DFT results

1. Ti2Ta4Nb5 [P-1, No. 2]: r2SCAN bulk modulus 172 GPa